Crystal; Case; Method; Remark; ⁶⁹Ga quadrupole coupling constant [MHz]
Ga1 N1; Mo interstitial defect, charge +1, spin 1/2, about C3v symmetry, nucleus: Ga with 4 N at 1.93 to 1.95 Å, 3.78 Å from the atom with the most spin, mean of 3 alike; DD-PBE0 on HSE06 geometries; the sign means little, as η is near 1; 2.32
β-Ga2O3; defect pair of an In dopant on a Ga site and a Zn dopant on a Ga site, charge 0, spin 1/2, on the Ga site with 4 O at a mean 1.84 Å and the Ga site with 6 O at a mean 2.00 Å, about Cs symmetry, nucleus: Ga with 4 O at 1.83 to 1.87 Å, 4.44 Å from the atom with the most spin, mean of 2 alike; PBEsol on HSE06 geometries; the sign means little, as η is near 1; -14.3